Computed values

Task: estimate the r2SCAN+rVV10 result for C₁₀H₁₀Cl₂HgN₆O₂ (space group No. 2) (remark: doubtful).
Answer: me* 5.59 m₀

Q: What does rVV10 give for C₅H₅ClIAs (space group No. 11) (remark: doubtful)?
A: The me* is 1.72 m₀.

Task: estimate the DFT (PBEsol) result for Ge₂N₂O (space group No. 36) (uniaxial [010] strain of -2%).
Answer: me* 0.32 m₀

Q: What does r2SCAN meta-GGA give for half-Heusler PtTiGe (space group No. 216) (sheared by +2.4% between the [001] and [110] axes) (remark: doubtful)?
A: The me* is 0.57 m₀.

Q: What does PBEsol+U give for lead zirconate (space group No. 38)?
A: The me* is 0.35 m₀.

Task: estimate the DFT (PBEsol) result for NiAg2Mn2O6 (space group R3) (at 6 GPa).
Answer: me* 1.39 m₀

Task: estimate the HSE06 hybrid DFT result for AlInCu₂S₂Se₂ (space group No. 1) (at 4.5 GPa).
Answer: me* 0.18 m₀

Q: What does r2SCAN+D3(BJ) give for C₄H₆N₄O₃Se₂ (space group No. 2) (-2.4% (100) biaxial strain, out-of-plane dimension fixed)?
A: The me* is 2.89 m₀.